{"formula": "Y2SiSe", "sg": "R-3m", "xc": "DFT (PBEsol)", "formation enthalpy [eV per atom]": -1.37}
{"formula": "Hf₅MoRu₄", "sg": "P4/mmm", "xc": "SevenNet-l3i5 (machine-learned potential)", "formation enthalpy [eV per atom]": -0.68}
{"formula": "MnAg₃", "sg": "P4/nmm", "xc": "r2SCAN meta-GGA", "formation enthalpy [eV per atom]": 0.04}
{"formula": "TaRh₂B₄", "sg": "Immm", "xc": "HSE06 hybrid DFT", "formation enthalpy [eV per atom]": -0.66}
{"formula": "Cs₂NiTe₂", "sg": "C2/m", "xc": "OFR2", "remark": "doubtful: it includes the strain energy of another functional's geometry", "formation enthalpy [eV per atom]": -0.75}
{"formula": "HfZrCo₂Zn₂", "sg": "Amm2", "xc": "PET-OMat-S (machine-learned potential)", "formation enthalpy [eV per atom]": -0.37}
{"formula": "CeCuO3", "sg": "R-3c", "xc": "MS-B86bl", "remark": "doubtful: it includes the strain energy of another functional's geometry", "formation enthalpy [eV per atom]": -1.97}
{"formula": "KAlSeS", "sg": "P1̄", "case": "P-1 order with 43% unlike pairs", "xc": "r2SCAN meta-GGA", "formation enthalpy [eV per atom]": -1.41}